DFT results

formula  symmetry  system  functional  result
CoO4Sb  I-4m2  under biaxial strain of -1.6% in the (100) plane  LDA  density of states within about 0.2 eV of the Fermi level 0.401 states/eV per atom; spin polarisation near the Fermi level -51.18 %
intermetallic InAlBi2  Amm2  -  r2SCAN  density of states within about 0.2 eV of the Fermi level 0.362 states/eV per atom; mean Fermi velocity 9.034 10⁵ m/s; shear modulus (Hill average) 22.81 GPa; Young's modulus (Hill average) 57.78 GPa; Poisson's ratio (Hill average) 0.266; longitudinal speed of sound in a polycrystal 2.958 km/s